First-principles data

Formula & Symmetry & Case & Functional & Remark & Result \\
\hline
Au$_{3}$Tl$_{3}$P$_{2}$ & R$\bar{3}$m, no. 166 & - & r²SCAN+rVV10 & with most of the surface rearranged & elongation ratio of the Wulff shape 1; flatness of the equilibrium crystal habit 1.67; proportion of the equilibrium particle surface occupied by the dominant facet type 25 %; average surface energy of the equilibrium crystal shape 0.50 J/m²; energy of formation of a 5 nm nanocrystal 0.081 eV/atom; sphericity of the Wulff shape 0.91 \\
hexagonal GdInO$_{3}$ & - & interstitial zinc & r2SCAN & - & single-Zn insertion potential -1.53 V; ΔV on adding one Zn atom 18.2 Å3; ΔM$_{tot}$ of the cell on adding one Zn atom 0.00 μB \\